According to PET-MAD-S 1.6 (machine-learned potential), LaRh3Si2 (space group P6/mmm) has a mean atomic volume of 16.7 Å³ per atom. According to DFT (LDA), InAlNSb (space group R3m) has a mean atomic volume of 20.9 Å³ per atom. According to rev-vdW-DF2, Pb4SSe2Te (space group Pm) has a mean atomic volume of 30.4 Å³ per atom. At the DFT-PBEsol level, ZnSnN₂ (space group P6̄m2, No. 187) shows a mean atomic volume of 12.8 Å³ per atom. At the CHGNet 0.3.0 (machine-learned potential) level, BaCuTiO₄ (space group I4mm, No. 107) (under an applied pressure of 8 GPa) shows a mean atomic volume of 12.4 Å³ per atom. According to DFT-PBEsol, L10 PdFe (space group P4/mmm, No. 123) (AFM stacking of FM (110) layers) has a mean atomic volume of 13.2 Å³ per atom. At the r2SCAN+D3(BJ) level, ordered Ga₀.₇₅Al₀.₂₅Sb (space group R3m, No. 160) (uniaxial strain ∥ [0001]: -2%) shows a mean atomic volume of 28.2 Å³ per atom. According to CHGNet 0.3.0 (machine-learned potential), MnFe2Pd4Pt5 (space group Pmm2) (-1% uniaxial strain along [010]) has a mean atomic volume of 14.9 Å³ per atom. According to PET-OMat-S (machine-learned potential), In₅NP₃As (space group P1, No. 1) (P1 configuration) has a mean atomic volume of 24.6 Å³ per atom. At the DFT-PBEsol level, K₄PBr (space group R3̄m, No. 166) shows a mean atomic volume of 39.5 Å³ per atom. According to MACE-MPA-0 (machine-learned potential), Ag5Cl4Br (space group C2/m) (-1.5% biaxial strain in the (001) plane) has a mean atomic volume of 22.7 Å³ per atom. At the PET-OMat-S (machine-learned potential) level, Fe₃CoPdNi₇ (space group Pmm2, No. 25) ((001) biaxial strain, ε = -0.75%) shows a mean atomic volume of 11.3 Å³ per atom.